First-principles data

C19H14O2S3 [P-1]
functional: r2SCAN+rVV10 shifted to the HSE06 gap
n(589 nm) at 21° from the a axis: 1.80
n(589 nm) at 8° from c: 2.10
589 nm refractive index along an indicatrix axis inclined at 47° to b: 2.65